{"formula": "InCd2Pt(20-21) surface", "sg": "P6_3/mmc", "xc": "RPBE", "work function [eV]": 3.75}
{"formula": "BeSc3Si3(100) surface", "sg": "Imm2", "xc": "DFT (r2SCAN)", "work function [eV]": 3.95}
{"formula": "Cu13Si2", "sg": "P-1", "case": "(031) surface", "xc": "DFT (r2SCAN)", "work function [eV]": 4.89}
{"formula": "Hf3AlN", "sg": "Cmcm", "case": "(010) surface", "xc": "DFT (r2SCAN)", "work function [eV]": 4.76}
{"formula": "ZnRhZr(011) surface", "sg": "Cmcm", "xc": "DFT (r2SCAN)", "work function [eV]": 3.76}
{"formula": "Pr3SiS2(001) surface", "sg": "Immm", "xc": "r2SCAN+rVV10", "work function [eV]": 2.45}
{"formula": "MnCo5Ga6", "sg": "Immm", "case": "(112) surface", "xc": "DFT (r2SCAN)", "work function [eV]": 4.39}
{"formula": "Al3Zr5(211) surface", "sg": "I4/mcm", "xc": "DFT (r2SCAN)", "work function [eV]": 3.41, "experiment": "Al3Zr5 (phase not stated): work function = 3 eV (1550 K, approximate)"}